Computed values

Crystal & System & Theory & Remark & Result \\
\hline
clean GaAs(110) slab & Cl atom (bonded to Ta; one of 5 alike) of intact adsorbed TaCl5, adsorbate coverage of 0.74 per nm² & r2SCAN ΔSCF on r2SCAN+rVV10 geometries & not checked against measurements & Cl 2p3/2 initial-state CLS relative to the Cl bonded to Ta in the free TaCl5 molecule, mean of 5 such atoms -0.16 eV \\
(0001) face of hexagonal-phase La2O3 after hydroxylation, with OH at an areal density of 10.0 nm⁻² & Cl atom (in AlCl2; bonded to Al; accepting an H bond from O; one of 2 alike) of the adsorbed product of the step O-H* + AlCl3 → O-AlCl2* + HCl, adsorbate coverage of 0.83 per nm² & r2SCAN ΔSCF on r2SCAN+rVV10 geometries & not checked against measurements; one of several forms of this termination; the surface is metastable, as it has a lower form; the product may have lower forms & initial-state component of the Cl 2p3/2 binding energy shift with respect to Cl bound to Al in gaseous AlCl3 -2.33 eV \\
bare Mo(110) & Cl atom (bonded to Ta) of intact adsorbed TaCl5, coverage 0.89 per nm² & r2SCAN ΔSCF on r2SCAN+rVV10 geometries & not checked against measurements; at best metastable, as a reacted form is lower & initial-state part of the Cl 2p3/2 shift (relative to Cl bonded to Ta in gaseous TaCl5, a mean over 5 such atoms, after adding the adsorbate-free surface's work function) -1.96 eV \\
clean InP(110) slab & Cl atom (bonded to Mo; Cl-Mo 2.42 Å) of intact adsorbed MoO2Cl2, adsorbate coverage of 0.68 per nm² & r2SCAN ΔSCF on r2SCAN+rVV10 geometries & not checked against measurements & initial-state component of the Cl 2p3/2 binding energy shift with respect to Cl bound to Mo in gaseous MoO2Cl2 -1.46 eV \\
clean m-HfO2(001) & Cl atom (bonded to O of the surface) of reacted Cl2 (split into Cl (on Hf) and Cl (on O)), adsorbate coverage of 0.95 per nm² & r2SCAN ΔSCF on r2SCAN+rVV10 geometries & not checked against measurements; the surface is metastable, as it has a lower form; other products may be lower & initial-state part of the Cl 2p3/2 XPS chemical shift relative to chlorine bonded to one neighboring chlorine in Cl2 vapor 0.60 eV \\